compound; case; functional; remark; oxygen-17 quadrupolar coupling C_Q [MHz]
amorphous In-Ga oxide (In:Ga = 1:1); "O atom (bonded to 3 In; 2.72 Å from the defect) at interstitial H (charge +1; as a hydroxyl; nearest metals Ga at 2.4 Å, In at 2.7 Å, Ga at 3.0 Å, Ga at 3.0 Å and In at 3.1 Å)"; HSE06 on r²SCAN geometries; "such values missed their lab check; a learned potential made the glass"; 3.52
a-InGaZnO₄ at a low density of 5.53 g/cm³; O atom (bonded to 2 Ga and 1 Zn at 1.84 to 2.22 Å), defect-free quenched configuration #1; r²SCAN with semicore states; "such values missed their lab check; a learned potential made the glass"; 4.97
amorphous In-Ga-Zn-O (In:Ga:Zn = 2:1:1); "O atom (bonded to 3 In and 1 Ga; 3.41 Å from the defect) at an O vacancy holding one H (charge -1; as H on metal; the missing O was bonded to 3 In and 1 Zn; nearest metals Ga at 1.6 Å, In at 1.7 Å, In at 2.4 Å, Zn at 3.0 Å and In at 3.6 Å)"; HSE06 on r²SCAN geometries; "such values missed their lab check; a learned potential made the glass; metals trap two of the electrons, and in HSE06 such forms are almost never as stable as charge +1"; 1.94
amorphous In-Ga-Zn-O (In:Ga:Zn = 2:2:1); O atom (bonded to 4 In at 2.18 to 2.27 Å), defect-free quenched configuration #8; HSE06 on r²SCAN geometries; "such values missed their lab check; a learned potential made the glass"; -1.25